r2SCAN gives La6IrPt2N (space group P21/c) an average volume per atom of 27.1 Å³ per atom. r²SCAN+rVV10 gives WK3S4 (space group Pnma) an average volume per atom of 28.0 Å³ per atom.